Calculated properties

r2SCAN predicts that Pd2FrF5 (Imma) has a distance to the next valence band of its spin of 0.50 eV.
r2SCAN gives ordered CaGa1.5Al2.5 (Ibam) an interband ε2 (0.5 eV) of 30, an interband ε2 (0.75 eV) of 36, an interband ε2 (1 eV) of 22, an interband ε2 (1.25 eV) of 25, an interband ε2 (1.5 eV) of 27 and an interband ε2 (2 eV) of 32.
r2SCAN predicts that Al2Pt2CoMnTi2 (P-4m2) has an elastic constant (C11) of 343 GPa, an elastic constant (C12) of 91.0 GPa, an elastic constant (C13) of 147 GPa, an elastic constant (C33) of 295 GPa, an elastic constant (C44) of 127 GPa and an elastic constant (C66) of 76.6 GPa.
HSE06 gives PtNi6Ca3C2 (R-3m) a calculated band gap of 0.00 eV.
r²SCAN+rVV10 predicts that C12H22Br2MgN10O6 (P-1) has a bulk over shear modulus of 2.92, a longitudinal sound speed of 3.67 km/s, a transverse sound speed of 1.78 km/s, a mean sound speed of 2.00 km/s, a Debye temperature of 275 K and a minimum lattice thermal conductivity of 0.86 W/(m K).
r2SCAN predicts that Nb2BaAs2 (I4/mmm) has an elastic constant (C11) of 123 GPa, an elastic constant (C12) of 89.3 GPa, an elastic constant (C13) of 46.6 GPa, an elastic constant (C33) of 117 GPa, an elastic constant (C44) of 43.5 GPa and an elastic constant (C66) of 64.9 GPa.
r2SCAN gives ReNaRbH9 (Pnma) a nearest neighbours (Re–H) of 1.66 Å, a nearest neighbours (Na–H) of 2.41 Å and a nearest neighbours (Rb–H) of 2.87 Å.
r2SCAN gives Mo12P7 (P-6) an energy of formation of -0.44 eV/atom.
r2SCAN gives Ir3Pr2Ge5 (Ibam) a permittivity at 633 nm (ε1) of 6.0 and a permittivity at 633 nm (ε2) of 15.
r2SCAN gives ZnRu5Ti4 (P4/mmm) an energy of formation of -0.69 eV/atom.
r2SCAN gives Ba2GdO3Br (P4/nmm) a calculated least direct gap of 3.54 eV.
r²SCAN+U gives V3(PO4)2 (P21/c) an electrons per atom (filled shells, V 3d) of 3.4, a band centre from the valence band top (filled shells, V 3d) of -1.13 eV, an electrons per atom (filled shells, P 3p) of 1.0, a band centre from the valence band top (filled shells, P 3p) of -8.24 eV, an electrons per atom (filled shells, O 2p) of 5.1 and a band centre from the valence band top (filled shells, O 2p) of -5.98 eV.